Compound	Symmetry	Method	Mean atomic volume [Å³/atom]
ordered In0.25Al0.75As	P-43m, cubic	r2SCAN+rVV10	23.9